Simulation summary

Al2 S1 Se1 (P$\bar{6}$m2, hexagonal), ε$_{biax}$ = +1.6% in the (0001) plane, all other strains zero / PET-OMat-S+D3(BJ) (machine-learned potential) / ΔE vs. the undeformed cell: 4.526 meV/atom / mean biaxial stress (tension positive): 1.906 GPa